Computed values

## O vacancy with added NH near the interface of SiO2 on Si0.5Ge0.5(001) strained to Si, 0.3 Å from interface 1 on the Si0.5Ge0.5 side
r2SCAN results
remark: one site in one model; one charge is only metastable; the passivant doesn't stay bonded at the defect; its rebonding leaves an atom further out short of a bond; the same calculation in HSE06 missed its lab check
E(0/-1) − E_V, with E_V of Si0.5Ge0.5: 2.95 eV
E(0/-2) − E_V, with E_V of Si0.5Ge0.5: 1.65 eV